Computed values

crystal & symmetry & case & method & result \\
\hline
Si & No. 227 & primary Si recoil, PKA coordinated by 4 Si, 144-atom supercell, 0 K, recoil direction [1 -0.62 0.12], 43° from the direction to a bonded neighbor, impact parameter 1.0 Å with the Si atom 3.7 Å ahead & r2SCAN molecular dynamics & max. KE of any other atom (E_PKA = 17.2 eV) 2.0 eV \\
AlN & No. 186 & primary N recoil, wurtzite-type, 192-atom supercell at 0 K, recoil atom 4-fold coordinated by Al, launched along [0.45 -1 0.55 0.56], 32° from head-on with a bonding partner, Al atom 1.6 Å along the launch line and 1.0 Å off it & r2SCAN molecular dynamics & max. KE of any other atom (E_PKA = 11.9 eV) 2.7 eV; max. KE of any other atom (E_PKA = 17.2 eV) 3.7 eV; max. KE of any other atom (E_PKA = 20.6 eV) 4.2 eV; max. KE of any other atom (E_PKA = 22.6 eV) 4.5 eV; max. KE of any other atom (E_PKA = 24.8 eV) 4.8 eV \\